With r2SCAN+U, we obtain for MgMn<sub>3</sub>Mo<sub>4</sub>O<sub>16</sub> (P2) a net magnetization of 0.21 μ_B/atom.